{"formula": "amorphous InGaZnO4", "case": "Ga atom (neighbours O at 1.81, 1.83, 1.84 and 1.89 Å; nearest metal Zn at 3.09 Å; 2.44 Å from the defect) at interstitial H (charge +1; as a hydroxyl; nearest metals Zn at 2.2 Å, Ga at 2.4 Å, In at 2.7 Å, Ga at 2.8 Å and In at 2.9 Å)", "xc": "LAK on r2SCAN geometries", "remark": "such values missed their lab check; a learned potential made the glass", "⁷¹Ga quadrupolar coupling constant C_Q [MHz]": 18.6, "asymmetry parameter η of the electric field gradient tensor": 0.58}